crystal & case & method & remark & free-surface segregation energy from a substitutional site in bulk Al₃Sc (negative if bound), solute on the Al₃Sc fracture surface [eV] \\
\hline
Ru in place of an interfacial Sc atom in the Al₃Sc(111)/Ti(0001) coincidence cell & Γ = 1/0.87 atoms/nm², 1:4 interface supercell, twisted by 0°, Ti lattice strained -1.6% and -1.6% & DFT (r2SCAN) & not checked against measurements; an idealized interface, with no sites tried inside the Ti; the conductor would break within itself first & -1.22 \\